- KGaO2 [I-42d]: r2SCAN D_calc 3.88 g cm⁻³, energy above the convex hull of competing phases -125 meV/atom, cohesive energy (E_coh) 4.36 eV atom⁻¹ [observed: KGaO2 (Pbca): density 3.78 g/cm³]
- CaV4CoInSi [Pmm2]: r2SCAN D_calc 5.43 g cm⁻³, energy above the convex hull of competing phases 64 meV/atom, cohesive energy (E_coh) 4.45 eV atom⁻¹, electronic density of states at the Fermi level N(EF) 0.97 per eV per atom
- MoGa2As4 [P-6m2]: r2SCAN D_calc 5.90 g cm⁻³, energy above the convex hull of competing phases 209 meV/atom, cohesive energy (E_coh) 3.42 eV atom⁻¹
- Ga3P4 [Cm]: r2SCAN+rVV10 D_calc 3.94 g cm⁻³, energy above the convex hull of competing phases 27 meV/atom, cohesive energy (E_coh) 3.74 eV atom⁻¹